First-principles data

With optB88-vdW//rev-vdW-DF2, we obtain for the decomposition of chemisorbed or physisorbed CH2CHCH to surface-bound CHCHCH and H on Al/Ni-terminated NiAl(110) (remark: the same calculation in rev-vdW-DF2 missed its lab check) an activation energy (Ea) relative to the adsorbed reactant state of 0.68 eV. With r2SCAN with semicore states, we obtain for an O atom (bonded to 2 In and 1 Ga at 1.87 to 2.15 Å) in amorphous In-Ga oxide (In:Ga = 1:2) (defect-free, quenched sample 2) (remark: such values missed their lab check; a learned potential made the glass) an oxygen-17 quadrupolar coupling C_Q of 4.15 MHz. Calculations on the reaction P(SiH3)3(g) + Cl* → P(SiH3)2* + SiH3Cl(g) (exchange with a surface group; the two bonds swap partners) at a surface Si atom on chlorine-covered (111) surface of silicon (A_cell = 1.15 nm²) with HSE06-D3(BJ)//r2SCAN+rVV10 (remark: its k-points omit Γ, so the gap may be too wide) yield a lowest unoccupied orbital energy of the slab on the vacuum scale after the step, once any gaseous product has left of -4.47 eV. With PBE0-D3(BJ)//ωB97X-D3(BJ), we obtain for dissociative attachment of an electron to an isolated BF3(py) molecule to give BF2(py) and an atomic fluorine anion (py: pyridine) (remark: not checked against measurements) a 0 K thermochemical threshold energy of 2.33 eV.